DFT results

intermetallic BaAu10Bi in Pmmm, #47
functional: r2SCAN
remark: metallic, and in good metals electrons carry most of the heat
bulk over shear modulus: 4.01
longitudinal sound speed: 3.08 km/s
transverse sound speed: 1.33 km/s
mean sound speed: 1.50 km/s
Debye temperature: 161 K
minimum lattice thermal conductivity: 0.41 W/(m K)

Hf3ZrO (hafnium zirconium oxide) in Pm-3m, #221
functional: r2SCAN
remark: metallic, and in good metals electrons carry most of the heat
bulk over shear modulus: 1.79
longitudinal sound speed: 4.57 km/s
transverse sound speed: 2.59 km/s
mean sound speed: 2.88 km/s
Debye temperature: 325 K
minimum lattice thermal conductivity: 0.78 W/(m K)

Mo2Mn21C6 (molybdenum manganese carbide) in Fm-3m, #225
functional: r2SCAN
remark: metallic, and in good metals electrons carry most of the heat
bulk over shear modulus: 1.34
longitudinal sound speed: 6.30 km/s
transverse sound speed: 3.85 km/s
mean sound speed: 4.25 km/s
Debye temperature: 578 K
minimum lattice thermal conductivity: 1.6 W/(m K)

intermetallic Sc3ZrRu in C2/m, #12
functional: r2SCAN
remark: metallic, and in good metals electrons carry most of the heat
bulk over shear modulus: 1.92
longitudinal sound speed: 5.13 km/s
transverse sound speed: 2.84 km/s
mean sound speed: 3.17 km/s
Debye temperature: 339 K
minimum lattice thermal conductivity: 0.78 W/(m K)

intermetallic GdMg3 in Fm-3m, #225
functional: r2SCAN
remark: metallic, and in good metals electrons carry most of the heat
bulk over shear modulus: 1.42
longitudinal sound speed: 4.54 km/s
transverse sound speed: 2.74 km/s
mean sound speed: 3.03 km/s
Debye temperature: 310 K
minimum lattice thermal conductivity: 0.66 W/(m K)

intermetallic Ca2PtIn6 in P-3m1, #164
functional: r2SCAN
remark: metallic, and in good metals electrons carry most of the heat
bulk over shear modulus: 3.85
longitudinal sound speed: 3.27 km/s
transverse sound speed: 1.44 km/s
mean sound speed: 1.62 km/s
Debye temperature: 166 K
minimum lattice thermal conductivity: 0.40 W/(m K)

C18H33N3O5 in P1, #1
functional: r2SCAN+rVV10
bulk over shear modulus: 2.18
longitudinal sound speed: 3.84 km/s
transverse sound speed: 2.05 km/s
mean sound speed: 2.29 km/s
Debye temperature: 335 K
minimum lattice thermal conductivity: 1.1 W/(m K)

intermetallic La2Au3Sn in Pmm2, #25
functional: r2SCAN
remark: metallic, and in good metals electrons carry most of the heat
bulk over shear modulus: 2.79
longitudinal sound speed: 3.26 km/s
transverse sound speed: 1.61 km/s
mean sound speed: 1.81 km/s
Debye temperature: 183 K
minimum lattice thermal conductivity: 0.42 W/(m K)

intermetallic NbVFe in Imma, #74
functional: r2SCAN
remark: metallic, and in good metals electrons carry most of the heat
bulk over shear modulus: 2.29
longitudinal sound speed: 5.92 km/s
transverse sound speed: 3.11 km/s
mean sound speed: 3.48 km/s
Debye temperature: 427 K
minimum lattice thermal conductivity: 1.2 W/(m K)

CdSnF6 (cadmium tin fluoride) in R-3, #148
functional: r2SCAN
bulk over shear modulus: 1.08
longitudinal sound speed: 2.86 km/s
transverse sound speed: 1.84 km/s
mean sound speed: 2.02 km/s
Debye temperature: 244 K
minimum lattice thermal conductivity: 0.60 W/(m K)

intermetallic Ti8Mo2Ir in C2/m, #12
functional: r2SCAN
remark: metallic, and in good metals electrons carry most of the heat
bulk over shear modulus: 2.54
longitudinal sound speed: 5.68 km/s
transverse sound speed: 2.89 km/s
mean sound speed: 3.23 km/s
Debye temperature: 381 K
minimum lattice thermal conductivity: 1.0 W/(m K)

Ca2Cu4ZnGe3 in P-4m2
functional: r2SCAN
remark: metallic, and in good metals electrons carry most of the heat
bulk over shear modulus: 2.24
longitudinal sound speed: 4.79 km/s
transverse sound speed: 2.54 km/s
mean sound speed: 2.83 km/s
Debye temperature: 328 K
minimum lattice thermal conductivity: 0.83 W/(m K)

As3BiSe6 in P21/m, #11
functional: r2SCAN+rVV10
bulk over shear modulus: 2.41
longitudinal sound speed: 2.79 km/s
transverse sound speed: 1.44 km/s
mean sound speed: 1.61 km/s
Debye temperature: 163 K
minimum lattice thermal conductivity: 0.36 W/(m K)

C4H7ClN2Na2O4S in Imma, #74
functional: r2SCAN+rVV10
bulk over shear modulus: 2.25
longitudinal sound speed: 4.84 km/s
transverse sound speed: 2.56 km/s
mean sound speed: 2.86 km/s
Debye temperature: 381 K
minimum lattice thermal conductivity: 1.1 W/(m K)

B12BaH12 in P31c, #159
functional: r2SCAN
bulk over shear modulus: 2.03
longitudinal sound speed: 4.22 km/s
transverse sound speed: 2.30 km/s
mean sound speed: 2.57 km/s
Debye temperature: 345 K
minimum lattice thermal conductivity: 1.0 W/(m K)

Au2CMn4N in P-3m1, #164
functional: r2SCAN
remark: metallic, and in good metals electrons carry most of the heat
bulk over shear modulus: 2.02
longitudinal sound speed: 4.60 km/s
transverse sound speed: 2.51 km/s
mean sound speed: 2.80 km/s
Debye temperature: 357 K
minimum lattice thermal conductivity: 0.98 W/(m K)

Hf2RhCu3 in P4mm
functional: r2SCAN
remark: metallic, and in good metals electrons carry most of the heat
bulk over shear modulus: 3.11
longitudinal sound speed: 4.40 km/s
transverse sound speed: 2.09 km/s
mean sound speed: 2.35 km/s
Debye temperature: 282 K
minimum lattice thermal conductivity: 0.78 W/(m K)

Zr2Pd2CuAuIn2 in P-4m2
functional: r2SCAN
remark: metallic, and in good metals electrons carry most of the heat
bulk over shear modulus: 3.95
longitudinal sound speed: 4.30 km/s
transverse sound speed: 1.87 km/s
mean sound speed: 2.11 km/s
Debye temperature: 241 K
minimum lattice thermal conductivity: 0.66 W/(m K)

Y5PdTe4 in I4/m
functional: r2SCAN+rVV10
remark: metallic, and in good metals electrons carry most of the heat
bulk over shear modulus: 1.96
longitudinal sound speed: 4.03 km/s
transverse sound speed: 2.22 km/s
mean sound speed: 2.48 km/s
Debye temperature: 242 K
minimum lattice thermal conductivity: 0.51 W/(m K)

CuMgCoO4 (copper magnesium cobalt oxide) in Imma, #74
functional: r2SCAN+U
bulk over shear modulus: 2.57
longitudinal sound speed: 7.57 km/s
transverse sound speed: 3.83 km/s
mean sound speed: 4.29 km/s
Debye temperature: 597 K
minimum lattice thermal conductivity: 1.8 W/(m K)

Zr2RhGa8 in P4/mmm
functional: r2SCAN
remark: metallic, and in good metals electrons carry most of the heat
bulk over shear modulus: 2.32
longitudinal sound speed: 4.85 km/s
transverse sound speed: 2.54 km/s
mean sound speed: 2.84 km/s
Debye temperature: 329 K
minimum lattice thermal conductivity: 0.84 W/(m K)

CCo2PY in Cmcm, #63
functional: r2SCAN
remark: metallic, and in good metals electrons carry most of the heat
bulk over shear modulus: 1.72
longitudinal sound speed: 6.82 km/s
transverse sound speed: 3.90 km/s
mean sound speed: 4.34 km/s
Debye temperature: 556 K
minimum lattice thermal conductivity: 1.5 W/(m K)

CuSn(BO3)2 in P-1
functional: r2SCAN
bulk over shear modulus: 2.05
longitudinal sound speed: 6.90 km/s
transverse sound speed: 3.75 km/s
mean sound speed: 4.18 km/s
Debye temperature: 584 K
minimum lattice thermal conductivity: 1.8 W/(m K)

Zr4Pd3Au in Pm
functional: r2SCAN
remark: metallic, and in good metals electrons carry most of the heat
bulk over shear modulus: 4.47
longitudinal sound speed: 4.44 km/s
transverse sound speed: 1.84 km/s
mean sound speed: 2.09 km/s
Debye temperature: 231 K
minimum lattice thermal conductivity: 0.63 W/(m K)